DFT results

compound	space group	system	method	remark	specific surface energy [J m⁻²]
Si2WZr (010)	Pmc2_1, no. 26	t_film = 10.0 Å	r²SCAN+SOC	doubtful: it includes the strain energy of another functional's geometry	2.02